{"formula": "AgI3", "sg": "R-3m", "xc": "vdW-DF2", "volume per atom [A^3/atom]": 45}